RPBE predicts that MoSi2 (molybdenum silicide) (I4/mmm) (C11b-type, sheared along [100] on the (011) plane, remaining stresses relaxed to zero) (remark: past the first instability in r2SCAN) has a true shear stress (at 17.5% shear strain) of 24.7 GPa, a true shear stress (at 19.2% shear strain) of 24.3 GPa and a true shear stress (at 21% shear strain) of 22.9 GPa.

ωB97M-V//ωB97X-D3(BJ) predicts that the gas-phase dissociative ionization e⁻ + Rh(acac)(chd) → Rh(chd)⁺ + acac + 2 e⁻ (acac: acetylacetonato, chd: 1,3-cyclohexadiene) (remark: not checked against measurements) has a thermochemical threshold energy at 0 K of 10.22 eV.

r2SCAN+rVV10//rev-vdW-DF2 predicts that the reaction TiCpCl* → Ti(Cp)* + Cl* on N/Ti-terminated TiN(100) (remark: this method puts whole depositions too far uphill) has a reaction energy (each species adsorbed separately) of 1.13 eV.

HSE06-D3(BJ)//r2SCAN+rVV10 predicts that the reaction Zr(C2H5)4* → Zr vacancy + Zr(C2H5)4(g) at a top Zr atom (originally bonded to 6 F) on β-ZrF4(100) surface (1.54 nm² surface cell) (remark: not checked against measurements) has a desorption energy of the etch product of 0.82 eV.

PBEsol ΔSCF on r2SCAN+rVV10 geometries gives an N atom (in NH2; bonded to 2 H, and to 2 Mo of the surface) of the adsorbed product of the step NH3 → NH2* + H* (NH3 dissociates at a bond to H) on Mo(110) surface with a 1/2 ML (2×1) oxygen overlayer in threefold sites (coverage = 0.89/nm2) (remark: not checked against measurements; the product may have lower forms) a core-level N 1s binding-energy shift (relative to N bonded to 3 H in gaseous NH3, after adding the adsorbate-free surface's work function) of -2.23 eV.

r2SCAN meta-GGA gives Al at the (11-23)[1-100] symmetric tilt grain boundary in hcp Ru (dopant on Ru site, 3.63 dopant atoms/nm²) a shortest Al-Ru distance of 2.60 Å, a Bader charge of the Al solute of 1.91 e and an expansion normal to the boundary, relative to the clean one of 0.00 Å.

r2SCAN+rVV10 gives the reaction O-H* + Hf(NMe2)4 → O-Hf(NMe2)3* + HNMe2 (first ligand exchange) on amorphous HfO2 with a surface OH concentration of 6.7 per nm² (1.19 nm² surface cell) (remark: one patch of a glass that a learned potential made) a length of the new Hf-O bond in the product of 2.14 Å.

HSE06 hybrid DFT predicts that tetragonal (P42/nmc) ZrO2 with Sb on 12.5% of the cation sites and compensating vacancies on 3.12% of the O sites (stress-free, one quasi-random Zr28Sb4O62 cell) (remark: not checked against measurements; the tetragonal cell is distorted, and is tetragonal only on average) has a calculated band gap (counting any defect levels) of 3.83 eV.

r2SCAN on r2SCAN+rVV10 geometries predicts that an O atom (in C6H18N3O3Sn; bonded to H and O; donating an H bond to O) of the adsorbed product of the step O-Sn(NMe2)3* + O3 → O-Sn(NMe2)2(NMeCH2-OOOH)* (earlier: Sn(NMe2)4 binds at O-H and loses NMe2 as HNMe2) on α-cristobalite SiO2(101) slab with single (Q3) silanols at a coverage of 4.9 nm⁻² (coverage = 0.61/nm2) (remark: the product may have lower forms) has a Bader charge of O (ground state) of -0.63 e.

ωB97M(2)//PBE0-D3(BJ) gives the gas-phase reaction ZnCl(Me-amd) → ZnCl + Me-amd (Me-amd: N,N'-dimethylacetamidinato) (remark: not checked against measurements) a bond dissociation enthalpy at 298 K of 370.4 kJ/mol.

optB88-vdW//rev-vdW-DF2 gives the loss of the CH3CH(CH2)CH3 ligand from Al(CH3CH(CH2)CH3)(CH3O)* to form Al(CH3O)* and CH3CH(CH2)CH3* on the Al-terminated (110) surface of Al3Ta (remark: the same calculation in rev-vdW-DF2 missed its lab check; no saddle, and the path may rise further) an energy of the proposed path's top above the adsorbed reactant of 1.10 eV.

r2SCAN meta-GGA predicts that nickel at the coincidence-lattice interface of copper (111) with the tantalum-terminated (0001) face of WC-type TaN (solute replacing Cu, d = 1.1 Å from the interface plane, solute density 1/0.66 nm⁻², coincidence cell 4:3, twist 30°, ε(TaN) = -0.6%, -0.6%) (remark: not checked against measurements; an idealized interface, with no sites tried inside the TaN) has a segregation energy from a substitutional site in bulk Cu (negative if bound) of -0.08 eV.

r2SCAN meta-GGA gives vacancy-mediated migration of molybdenum in ZrN (zirconium nitride) (Fm-3m) (substitutional on the Zr site, paired with V_Zr) a Bader charge of Mo (in the lowest state) of 1.14 e, a magnetic moment of Mo (in the lowest state) of 0.0 μB, a relaxation volume (in the lowest state) of -7.0 Å³ and a shortest Mo-N distance (in the lowest state) of 2.27 Å.

RPBE ΔSCF on r2SCAN+rVV10 geometries predicts that a C atom (bonded to 3 H and N; C-N 1.44 Å) of gaseous N,N'-dimethyl-2,4-pentanediimine (enamine) (Hnacnac) (isolated gas-phase molecule) has a core-level C 1s binding energy (from the vacuum level, calibrated to one measured line) of 291.49 eV and a core-level C 1s binding-energy shift (relative to C bonded to 4 H in gaseous CH4) of 0.65 eV.

ωB97X-D3(BJ) predicts that the gas-phase oxidative addition Ir(C2H4)(acac) + H2 → IrH2(C2H4)(acac) (acac: acetylacetonate) has a H-H distance (broken bond, in the product) of 1.45 Å, a H-H Mayer bond order (broken bond, in the product) of 0.15, a Ir-H distance (new bond in the product) of 1.55 Å, a Ir-H Mayer bond order (new bond in the product) of 0.85 and a Hirshfeld charge on the Ir in the product of 0.16 e.

r2SCAN+rVV10 predicts that a surface Al atom (bonded to F and 3 O; 1.6 Å below the adsorbate-free surface's top heavy atom) beside intact adsorbed AlMe3 on a-Al2O3 (7.2 F/nm²) (coverage = 0.90/nm2) (remark: one small patch, and a learned potential made the glass; the surface is metastable, as it has a lower form; partly dissociated, with a bond stretched by over 18%; at best metastable, as a reacted form is lower; a bond of the surface opens) has a bond length Al-F of 1.65 Å, a shortest bond length Al-O of 1.76 Å and a longest bond length Al-O of 1.85 Å.

ωB97X-D3(BJ) gives the prereaction complex for the ligand exchange Nb(CH3)3Cl2(g) + AlH3(g) → NbH(CH3)2Cl2(g) + AlH2(CH3)(g) (singlet state) a Al-C distance (bond that the reaction forms) of 3.36 Å and a Al-C Mayer bond order (bond that the reaction forms) of 0.00.

ωB97M-V/SMD//B3LYP-D4 predicts that the aqueous cleavage of the Si-N bond of Si(OPO(OH)2)(OH)2-NHSiH3 (a cluster model of nitride in phosphoric acid) by water (+3 explicit H2O, pure H2O, associative) (remark: this method missed its lab check; the change with temperature is unreliable; ωB97M-V's Si-N barriers are far below those from measured etch rates) has a Gibbs energy barrier at 80 °C (largest rise from the reactants or any minimum reached first) of 34.0 kJ/mol, a log10 of the Eyring rate per bond in s⁻¹ (80 °C, in pure water) of 7.8, a Gibbs energy barrier at 160 °C (largest rise from the reactants or any minimum reached first) of 36.0 kJ/mol and a log10 of the Eyring rate per bond in s⁻¹ (160 °C, in pure water) of 8.6.

RPBE//rev-vdW-DF2 predicts that cyclo[CH2CH2CH2CHCH] adsorbed on Al/Co-terminated CoAl(110) (remark: the same calculation in rev-vdW-DF2 missed its lab check) has an adsorption energy (negative if bound) of -0.20 eV and a formation energy (against CH4(g) and H2(g)) of 5.17 eV.

r2SCAN-D4//ωB97X-D3(BJ) gives the gas-phase reaction NH3 + cyclo[NHSiH2NHSiH2] → NH2SiH2NHSiH2NH2 (second reactant: a molecular model of a silazane ring of two Si; surface modeled: silicon nitride) (remark: not checked against measurements; a structure keeps a stray imaginary mode) a reaction enthalpy at 298 K of -90.6 kJ/mol.

CCSD(T)//ωB97X-D3(BJ) predicts that the gas-phase dissociative electron attachment e⁻ + BEt → B⁻ + C2H5 (remark: not checked against measurements) has a thermochemical threshold energy at 0 K of 3.44 eV.

r2SCAN meta-GGA predicts that a Si dangling bond (three O back bonds) near the SiO2/Si(001) interface (model 2) (2.6 Å into the amorphous SiO2 from interface 1, total charge 0, reaction: Si-H + HF → Si-F + H2) (remark: one path at one site in one model; only H's modes are counted; not checked against measurements) has a zero-point correction to the forward barrier (with hydrogen) of -0.125 eV, a zero-point correction to the forward barrier (with deuterium) of -0.088 eV, a zero-point correction to the reverse barrier (with hydrogen) of 0.056 eV, a zero-point correction to the reverse barrier (with deuterium) of 0.040 eV, a zero-point correction to the reaction energy (with hydrogen) of -0.181 eV and a zero-point correction to the reaction energy (with deuterium) of -0.128 eV.

transition-state theory on rev-vdW-DF2//r2SCAN+rVV10 predicts that the reaction SiH3Cl(g) → SiH3* + Cl* (dissociative adsorption) at two neighbouring rebonded atoms at a step's foot (bare Si and bare Si) on otherwise H-covered Si(001)-2×1 with rebonded SB steps (4.73 nm² cell) (remark: r2SCAN+rVV10 missed its lab check on barriers) has a log10 of the rate of crossing the barrier in s⁻¹ (from the gas at 1 Torr, per free site, 400 °C) of 3.9, a log10 of the rate of crossing the barrier in s⁻¹ (from the gas at 1 Torr, per free site, 600 °C) of 3.5, a log10 of the rate of crossing the barrier in s⁻¹ (from the gas at 1 Torr, per free site, 800 °C) of 3.4 and a log10 of the rate of crossing the barrier in s⁻¹ (from the gas at 1 Torr, per free site, 1000 °C) of 3.3.

RPBE//rev-vdW-DF2 gives an adlayer of NO on Si-terminated Mo3Si(110) (1.35 nm² cell) (remark: not checked against measurements; at best metastable in rev-vdW-DF2; a forced packing, past saturation) a mean adsorption energy per adsorbate (negative if bound) (17.7 per nm²) of -0.27 eV.

DD-r2SCAN gives a hydrogen interstitial (H_{i}) in wurtzite AlN (P63mc) (net magnetization 0 μB (q = +1), 1 μB (q = 0), metastable geometry for q = 0) (remark: one charge is never the lowest (negative U)) a mass-weighted displacement ΔQ between the charge states (+1/0) of 2.63 amu^½ Å and a largest displacement of an atom between the charge states (+1/0) of 0.37 Å.

ωB97X-D3(BJ) predicts that the gas-phase formation of Zn(CH3)I and CH4 from Zn(CH3)2 and HI by protonolysis has an activation entropy at 298 K and 1 bar (from separated reactants, singlet path) of -127.3 J/(mol K) and a zero-point contribution to the activation enthalpy (from separated reactants, singlet path) of 0.8 kJ/mol.

CCSD(T)//ωB97X-D3(BJ) gives the gas-phase dissociative electron attachment e⁻ + PhCOOH → Ph + HOCO⁻ (parent molecule: benzoic acid) (remark: not checked against measurements) a thermochemical threshold energy at 0 K of 3.14 eV.

r2SCAN+rVV10 with HSE06 band edges gives a ruthenium interstitial (Ru_{i}) in zinc-blende InSb (F-43m) (dopant-favourable growth limit, μ_Ru − μ_Ru(elemental) = -0.41 eV) (remark: an unsure finite-size correction; a lower state may be missing; not checked against measurements) a formation energy with Fermi level at valence band top (charge +3) of 3.63 eV and a formation energy with Fermi level at valence band top (charge +2) of 3.33 eV.

r2SCAN ΔSCF on r2SCAN+rVV10 geometries predicts that a C atom (in C9H10O2Ru; bonded to H, 2 C and Ru; one of 5 alike) of reacted RuCpEt(CO)2 (inserted into a surface Si-N bond) on amorphous Si3N4 with 4.3 NH2 and 4.3 NH per nm² (coverage 0.86 per nm²) (remark: its lab check passed, but had no case like this; one small patch, and a learned potential made the glass; the surface is metastable, as it has a lower form; other products may be lower) has a core-level C 1s binding energy (from the vacuum level of the adsorbate-free surface, calibrated to one measured line) of 288.54 eV.

PBEsol on r2SCAN geometries gives interstitial Zn in low-density vitreous SiO2 (charge q = 0, average of all cells) (remark: not checked against measurements; the glass is a bond-switching model) a barrier to migrate 10 Å from its lowest site of 0.25 eV.

r2SCAN+rVV10 gives wurtzite GaN with Ca on 16.7% of the cation sites and Hf on 16.7% of the cation sites (stress-free, one quasi-random Ga32Ca8Hf8N48 cell) (remark: this method missed its lab check) an optical permittivity perpendicular to c of 5.79 and an optical permittivity along c of 5.91.

r2SCAN+rVV10 with spin–orbit coupling predicts that S-substitutional As in freestanding ML 2H-WS2 (remark: a carrier spreads over the cell; such values missed their lab check) has a transition level above valence band (0/-1) of 0.47 eV, a transition level below conduction band (0/-1) of 1.25 eV and a transition level relative to the vacuum level (0/-1) of -5.26 eV.